## NaAgPbCdCl6 (R3, no. 146)
SOGGA results
remark: doubtful: it includes the strain energy of another functional's geometry
ΔE_mix vs. R3 Na2PbCdCl6 and R3 Ag2PbCdCl6: 0.420 meV atom⁻¹